At the r2SCAN meta-GGA level, InAs (F-43m) (under a constant hydrostatic pressure of 8 GPa, in tension along [100], other stresses relaxed, stress and strain counted from the hydrostatic state) (remark: past the first instability in r2SCAN) shows a shortest In-As distance (among the unstrained crystal's neighbours, at the highest stress) of 2.68 Å and a longest In-As distance (among the unstrained crystal's neighbours, at the highest stress) of 2.68 Å.